When cubic aluminum arsenide (110) (film 18.1 angstroms in thickness) is calculated with DFT-PBE, the EA is 4.3 eV. Experimentally, AlAs (zincblende, F-43m) has an electron affinity of 3.5 eV (298 K).